Calculated properties

crystal; space group; system; method; net spin magnetic moment per cell [Bohr magnetons]; maximum site-projected spin moment [Bohr magnetons]
calcium titanate-type Al2MgO4; -; Na_Al center, 8.33% Na; r2SCAN; 2; 0.523
monoclinic CdMg2O4Zn; Pm, No. 6; Ag_Cd center (site 1 of 2), 1 in 4; mTASK; 1; 0.343